Calculated properties

| Crystal | Space group | Case | Functional | Remark | Result |
|---|---|---|---|---|---|
| quartz (silica) | P3_221 | C–K complex (C_O–K_i), in its lowest form at each charge | HSE06 | the supercell may bias an open shell's anisotropy; depends on the cell's size; it may have changed its form; not checked against measurements | transition level above the valence band top at +2% biaxial strain in the (001) plane (+1/0) 3.595 eV |
| monoclinic hafnium oxide | - | Nb–F complex (Nb_Hf–F_i), in its lowest form at each charge | HSE06 | the supercell may bias an open shell's anisotropy; it may have changed its form; not checked against measurements | transition level above the valence band top at +2% biaxial strain in the (001) plane (0/-1) 3.828 eV |
| m-zirconia | - | Ge–N complex (Ge_Zr–N_O), in its lowest form at each charge | HSE06 | its two charges lie on unlike sites or axes; a charge isn't stable at this strain; not checked against measurements | transition level above the valence band top at +2% biaxial strain in the (001) plane (+3/+1) 2.291 eV |